PBE0 run on orthorhombic Mg2AlNO2 (#36) finished: theoretical smallest direct gap = 5.050 eV
PBEsol run on trigonal Sr2GeSe3 (#164) finished: theoretical smallest direct gap = 1.480 eV
PBEsol run on rhombohedral BiAlF6 (#148), under 8 GPa finished: theoretical smallest direct gap = 5.323 eV
HSE06 run on stannite Cu2CdSnSe4 (I-42m), -1.2% biaxial strain in the (100) plane finished: theoretical smallest direct gap = 0.694 eV, strain energy per atom = 1.497 meV per atom, direction-averaged in-plane stress σip (positive for tension) = -0.784 GPa; vs expt.: unstrained Cu2CdSnSe4 (stannite, I-42m): band gap = 0.94 eV (300 K, direct, average or recommended value)